Calculated properties

formula, functional, average Bader volume per K atom [Å³], average Bader volume per B atom [Å³], average Bader volume per H atom [Å³]
alpha-KB3H8, DFT-r2SCAN, 21.3, 4.6, 10.3